Calculations on LaCoNiP2 (100) in I-4m2, tetragonal (5.7 Å thin film) with r²SCAN+rVV10 yield a work function of 3.40 eV.

Calculations on B19 MoRh (001) in Pmma, orthorhombic (19.1 Å thin film) with DFT-HSE06 yield a work function of 4.79 eV.

Calculations on Hf4CoAg (110) in P4/mmm, tetragonal (6.7 Å thin film) with mBEEF (remark: doubtful) yield a work function of 3.89 eV.

With r²SCAN+D3(BJ), we obtain for HfZr2CN2 (110) in I4/mmm, tetragonal (6.9 Å thin film) a work function of 2.48 eV.

With DFT-PBEsol, we obtain for Sc3RhAl3Si2 (10-10) in P-62m, hexagonal (22.8 Å thin film) a work function of 3.49 eV.

With DFT-PBEsol, we obtain for the (100) surface of TiCu3 in Pmmn (8.5 Å film) a work function of 4.64 eV.

Calculations on a Ni_Rh center in a sheet of RhSbS3 (1/8 substitution) with DFT-HSE06 yield a work function of 5.55 eV.

Calculations on a neutral V_Hf center (next to 3 S and 3 Se) in a sheet of ordered HfS1.5Se0.5 (calculated in a cell of 36 atoms) with DFT-PBEsol (remark: doubtful) yield a work function of 6.13 eV.

Calculations on a (100) film of SrMg2Ir2 (about 11 Å thick (on the ordered crystal's own axes), with Rh for the outermost Ir) with HISS yield a work function of 3.70 eV.

Calculations on the (100) surface of ZrSbSe in Immm (3.8 Å film) with DFT (LDA) yield a work function of 4.22 eV.

Calculations on the (110) surface of WPtNi in I4mm (3.8 Å film) with DFT-r2SCAN yield a work function of 4.79 eV.

With r²SCAN+rVV10, we obtain for CoTi2S4 (001) in C2/m, monoclinic (10.2 Å thin film) a work function of 5.11 eV.